First-principles data

In experiments on unstrained SnCl2 (Pnma), the band gap is 3.9 eV. Within rVV10, SnCl2 (space group C2/m) (on the lattice of VCl2) is found to have a calculated band gap of 0.53 eV.

GaAlN2 (space group P3m1) was studied in GW (G0W0@PBE), where its calculated band gap equals 4.12 eV.

Within HSE06 hybrid DFT, Ca$_{2}$Cr$_{2}$O$_{5}$ (calcium chromium oxide) (space group Pbam, No. 55) (+2% biaxial strain in the (001) plane) (remark: not the ground state) is found to have a calculated band gap of 1.70 eV.

Within PBE0, ordered HgSe$_{0.25}$Te$_{0.75}$ (space group P-43m, No. 215) is found to have a calculated band gap of 0.00 eV.

Within r2SCAN meta-GGA, ordered PbGe$_{0.25}$Sn$_{0.75}$ (space group P2, No. 3) is found to have a calculated band gap of 0.00 eV.

Sr$_{2}$SnTiO$_{6}$ (strontium tin titanium oxide) (space group P4/mmm, No. 123) was studied in HSE06 hybrid DFT, where its calculated band gap equals 3.36 eV.

Measurements on ZrO2 (P42/nmc) find a band gap of 5.8 eV (tetragonal). Within GW (G0W0@PBE), ZrO$_{2}$ (zirconium oxide) (space group P4$_{2}$/nmc, No. 137) is found to have a calculated band gap of 5.49 eV.

Within DFT (PBE), Ta$_{5}$WC$_{2}$N$_{4}$ (space group Cm, No. 8) is found to have a calculated band gap of 0.00 eV.

As measured, unstrained NaNbO3 (perovskite, Pbcm) has a band gap of 3.3 eV. Within HSE06@PBE, NaNbO3 (space group R3m) (+3.6% biaxial strain in the (11-20) plane) is found to have a calculated band gap of 4.32 eV.

Within r2SCAN meta-GGA, Mg$_{2}$Cd$_{3}$ZnTe$_{6}$ (magnesium cadmium zinc telluride) (space group C222, No. 21) (-0.5% uniaxial strain along [100]) is found to have a calculated band gap of 1.79 eV.

Ca5CdO6 (space group Cm) (+1.5% uniaxial strain along [100], other dimensions held) was studied in PBE0+D4, where its calculated band gap equals 4.48 eV.

OsRuAs$_{4}$ (osmium ruthenium arsenide) (space group P2/m, No. 10) (+0.75% uniaxial strain along [001]) was studied in GW (G0W0@PBE), where its calculated band gap equals 0.88 eV.